DFT results

| crystal | symmetry | case | functional | remark | result |
|---|---|---|---|---|---|
| SiC | F-43m | S substituting for C at an intrinsic stacking fault (ISF) on (111), charge state 0 | r2SCAN (VASP) | not checked against measurements; the charge may not stay on the guest | segregation energy (on the site nearest the fault plane, negative if bound) 0.802 eV; segregation energy (on the lowest site near the fault, negative if bound) 0.199 eV; change in the fault energy per 1% of sites (of the C sites, estimated for a dilute random solution) 41.7 mJ/m² |
| GaN | P6_3mc | Ti_Ga at the ESF on the (0001) plane, charge state +1 | HSE06 on r2SCAN geometries | not checked against measurements | segregation energy (on the site nearest the fault plane, negative if bound, from the side of the polar fault on which the guest's energy is lower) 0.155 eV; segregation energy (on the lowest site near the fault, negative if bound, from the side of the polar fault on which the guest's energy is lower) 0.034 eV |
| NiAl | Pm-3m | Ni_Al at the (110) APB, R = 1/2[1-11], after in-plane sliding away from the ideal structure | RPBE on r2SCAN geometries | not checked against measurements; the reference site may not be converged | segregation energy (on the site nearest the fault plane, negative if bound) -0.176 eV |
| GaSb | F-43m | Si on Ga's site at the coherent twin boundary on (111), a rotation twin, charge +1 | DFT-r2SCAN | not checked against measurements | segregation energy (on the site nearest the fault plane, negative if bound, from the side of the polar fault on which the guest's energy is lower) -0.007 eV; segregation energy (on the lowest site near the fault, negative if bound, from the side of the polar fault on which the guest's energy is lower) -0.010 eV |
| Al3Sc | Pm-3m | Al substituting for Sc at the (111) superlattice intrinsic stacking fault (SISF), displacement vector 1/3[-1-12] | PBEsol on r2SCAN geometries | not checked against measurements | segregation energy (on the site nearest the fault plane, negative if bound) -0.370 eV |
| Si | Fd-3m | interstitial Au at the coherent twin boundary on (111), charge +1 | PBEsol on rescaled r2SCAN geometries (VASP) | not checked against measurements | segregation energy (on the lowest site in the fault, negative if bound) -0.129 eV |
| InAs | F-43m | Ga replacing In at the coherent twin interface with (111) twin plane, rotation twin, q = 0 | DFT-r2SCAN | not checked against measurements | segregation energy (on the site nearest the fault plane, negative if bound) 0.017 eV; segregation energy (on the lowest site near the fault, negative if bound) 0.001 eV; change in the fault energy per 1% of sites (estimated for a dilute random solution) 0.1 mJ/m² |
| Ag | Fm-3m | Au replacing Ag at the peak of the γ-surface path for a 1/6[11-2] displacement on (111) | PBEsol on r2SCAN geometries | not checked against measurements | segregation energy (on the site nearest the fault plane, negative if bound) 0.001 eV |
| substitutional Ag at a top-layer Si site of Co/Si-terminated CoSi(100) | - | - | rev-vdW-DF2 | this method missed its lab check on pure metals | segregation energy (from the like site 4.4 Å deep, negative if this site is favored) -1.19 eV |
| W | Im-3m | Mn replacing W at the peak of the γ-surface path for a 1/2[1-11] displacement on (110) | PBEsol on r2SCAN geometries | not checked against measurements; this method finds another magnetic state | segregation energy (on the site nearest the fault plane, negative if bound) -0.399 eV |
| Mo | Im-3m | La replacing Mo at the peak of the γ-surface path for a 1/2[11-1] displacement on (112) | PBEsol on r2SCAN geometries | not checked against measurements | segregation energy (on the site nearest the fault plane, negative if bound) -1.375 eV |
| Ru | P6_3/mmc | Y replacing Ru at the peak of the γ-surface path for a 1/3[1-100] displacement on (0001) | DFT-r2SCAN | not checked against measurements; the reference site may not be converged | segregation energy (on the site nearest the fault plane, negative if bound) -1.122 eV; change in the fault energy per 1% of sites (estimated for a dilute random solution) -60.6 mJ/m² |
| I in place of one Si atom 3.1 Å below the Ni-terminated δ-Ni2Si(100) surface | - | axes b < a < c | BEEF-vdW on rescaled rev-vdW-DF2 geometries | the same calculation in rev-vdW-DF2 missed its lab check on pure metals; metastable, as a structure with a displaced host atom lies lower; reference state: a host atom moved far off its site | segregation energy (from the like site 3.5 Å deep, negative if this site is favored) 0.42 eV |
| ZrSi2(021) slab with one B atom substituted at the Zr site 1.1 Å below its Si-terminated surface | - | axes c < a < b, B relaxes off the site | rev-vdW-DF2 | this method missed its lab check on pure metals; metastable, as a structure with a displaced host atom lies over 1 eV lower; reference state: a host atom moved far off its site; reference state: metastable, as the impurity lies lower away from the site | segregation energy (from the like site 4.6 Å deep, negative if this site is favored) -1.02 eV |
| CdTe | F-43m | S on Te's site at the coherent twin boundary on (111), a rotation twin, charge 0 | PBEsol on r2SCAN geometries | not checked against measurements | segregation energy (on the site nearest the fault plane, negative if bound) -0.003 eV |
| O in place of one Si atom in the top plane of the Si-terminated CoSi2(111) surface | - | O relaxes off the site | r2SCAN+rVV10 on rescaled rev-vdW-DF2 geometries | the same calculation in rev-vdW-DF2 missed its lab check on pure metals; the thin clean slab is slightly more stable with its upper planes slid; reference state: in this small cell a structure with slid planes lies lower | segregation energy (from the like site 6.1 Å deep, negative if this site is favored) -1.60 eV |
| AlN | P6_3mc | As substituting for N at the I2 intrinsic stacking fault on (0001), charge state 0 | HSE06 on r2SCAN geometries | not checked against measurements | segregation energy (on the site nearest the fault plane, negative if bound) -0.332 eV |
| substitutional Hf at a top-layer Si site of the Si-terminated IrSi(011) surface | - | c > a > b cell setting | BEEF-vdW on rescaled rev-vdW-DF2 geometries | the same calculation in rev-vdW-DF2 missed its lab check on pure metals; reference state: a whole plane shifted sideways, so it may depend on the slab's size | segregation energy (from the like site 4.5 Å deep, negative if this site is favored) -0.44 eV |
| N in place of one Ti atom 0.2 Å below the TiN(100) surface | - | N does not stay on-site when relaxed | BEEF-vdW on rescaled rev-vdW-DF2 geometries | the same calculation in rev-vdW-DF2 missed its lab check on pure metals; metastable, as the impurity lies over 1 eV lower away from the site; reference state: run without spin, though it may be magnetic | segregation energy (from the like site 4.2 Å deep, negative if this site is favored) -0.83 eV |
| RuAl | Pm-3m | Mn_Al at the (110) APB, R = 1/2[1-11], after in-plane sliding away from the ideal structure | PBEsol on r2SCAN geometries | not checked against measurements | segregation energy (on the site nearest the fault plane, negative if bound) 0.017 eV |
| BN | F-43m | S substituting for N at an intrinsic stacking fault (ISF) on (111), charge state +1 | PBEsol on r2SCAN geometries | not checked against measurements | segregation energy (on the site nearest the fault plane, negative if bound, from the side of the polar fault on which the guest's energy is lower) -0.099 eV; segregation energy (on the lowest site near the fault, negative if bound, from the side of the polar fault on which the guest's energy is lower) -0.121 eV |
| P in place of one Ti atom 1.3 Å below the Si-terminated C49-TiSi2(021) surface | - | axes a < c < b, P relaxes off the site | r2SCAN+rVV10 on rescaled rev-vdW-DF2 geometries | the same calculation in rev-vdW-DF2 missed its lab check on pure metals; the real surface would probably be partly covered by its own adatoms; metastable, as the impurity lies lower away from the site; reference state: metastable, as a structure with a displaced host atom lies over 1 eV lower | segregation energy (from the like site 4.5 Å deep, negative if this site is favored) -2.40 eV |
| GaAs | F-43m | Sb replacing Ga at the coherent twin interface with (111) twin plane, rotation twin, q = 0 | HSE06 on r2SCAN geometries (VASP) | not checked against measurements | segregation energy (on the site nearest the fault plane, negative if bound) -0.074 eV; segregation energy (on the lowest site near the fault, negative if bound) -0.180 eV |
| Rh | Fm-3m | Cu replacing Rh at the coherent twin interface with (111) twin plane | DFT-r2SCAN | not checked against measurements | segregation energy (on the site nearest the fault plane, negative if bound) -0.076 eV |
| Mo_Ti defect 2.2 Å below the Ti(0001) surface | - | - | RPBE on rescaled rev-vdW-DF2 geometries | the same calculation in rev-vdW-DF2 missed its lab check on pure metals; magnetic, but relaxed without spin; reference state: run without spin, though it may be magnetic | segregation energy (from the like site 4.5 Å deep, negative if this site is favored) -0.06 eV |
| Au | Fm-3m | Ge substituting for Au at an intrinsic stacking fault (ISF) on (111) | r2SCAN (VASP) | not checked against measurements | segregation energy (on the site nearest the fault plane, negative if bound) -0.050 eV |
| GaP | F-43m | In replacing Ga at the coherent twin interface with (111) twin plane, rotation twin, q = 0 | PBEsol on rescaled r2SCAN geometries (VASP) | not checked against measurements | segregation energy (on the site nearest the fault plane, negative if bound) -0.023 eV |
| Br in place of one Si atom in the top plane of the Si-terminated MnP-type RhSi(011) surface | - | c > a > b cell setting | r2SCAN+rVV10 on rescaled rev-vdW-DF2 geometries | the same calculation in rev-vdW-DF2 missed its lab check on pure metals; reference state: a whole plane shifted sideways, so it may depend on the slab's size | segregation energy (from the like site 4.2 Å deep, negative if this site is favored) -3.14 eV |
| ZnO | P6_3mc | P substituting for O at the I2 intrinsic stacking fault on (0001), charge state -1 | PBEsol on r2SCAN geometries | not checked against measurements | segregation energy (on the site nearest the fault plane, negative if bound, from the side of the polar fault on which the guest's energy is lower) -0.030 eV |
| Ir | Fm-3m | Ge on Ir's site at the top of the slip by 1/6[11-2] on (111) | PBEsol on r2SCAN geometries | not checked against measurements | segregation energy (on the site nearest the fault plane, negative if bound) -0.274 eV |
| AlAs | F-43m | He_i at a (110) anti-phase boundary (APB), with an in-plane translation away from the ideal structure, q = 0 | PBEsol on r2SCAN geometries | not checked against measurements | segregation energy (on the lowest site in the fault, negative if bound) -0.030 eV |
| InP | F-43m | Ga replacing In at the coherent twin interface with (111) twin plane, rotation twin, q = 0 | r2SCAN (VASP) | not checked against measurements | segregation energy (on the site nearest the fault plane, negative if bound) 0.018 eV; segregation energy (on the lowest site near the fault, negative if bound) 0.001 eV |